crystal, case, method, remark, segregation energy from a substitutional site in bulk Cu (negative if bound) [eV]
Pd at the Σ5 (310)[001] symmetric tilt grain boundary in fcc Cu, "substituting for Cu 1.6 Å from the boundary plane, one solute atom per 0.81 nm²", r²SCAN, this method missed its lab check, -0.08